We ran SevenNet-l3i5 (machine-learned potential) on ordered GaSb$_{0.75}$As$_{0.25}$ (P-43m) ([001] axis strained uniaxially by -2%) and found that its volume is 27.8 Å^3/atom.